Calculated properties

Task: estimate the r2SCAN+rVV10 result for NaCl-type GaN with 25% Ca and 25% Sn substitution on the cation sublattice (zero external stress, random alloy modelled by one Ga₂₄Ca₁₂Sn₁₂N₄₈ SQS) (remark: the same calculation in HSE06 missed its lab check).
Answer: calculated energy gap (counting any defect levels) 1.47 eV